DFT (PBEsol) predicts that Al3In2Sc3N8 [P3m1] has a C13 of 118.4 GPa, a C33 of 225.3 GPa, a C44 of 54.01 GPa and a VRH Poisson's ratio of 0.334.
DFT (PBEsol) predicts that Ni2TaMg [P4/mmm] has a C13 of 72.28 GPa, a C33 of 170.6 GPa, a C44 of 51.72 GPa, a VRH Poisson's ratio of 0.299, a polycrystalline longitudinal sound velocity of 4.524 km s⁻¹ and a transverse acoustic velocity vT in polycrystalline form of 2.424 km s⁻¹.
DFT (PBEsol) gives NiCo3Mn4 [P4/mmm] a C13 of 152.0 GPa, a C33 of 293.9 GPa, a C44 of 133.2 GPa, a highest spin moment of any atom of 3.135 μB, a VRH Poisson's ratio of 0.284 and a polycrystalline longitudinal sound velocity of 6.393 km s⁻¹.
DFT (PBEsol) predicts that PdIrLa2 [P4/mmm] has a C13 of 72.29 GPa, a C33 of 129.9 GPa, a C44 of 15.70 GPa, a VRH Poisson's ratio of 0.401, a polycrystalline longitudinal sound velocity of 3.368 km s⁻¹ and a transverse acoustic velocity vT in polycrystalline form of 1.369 km s⁻¹.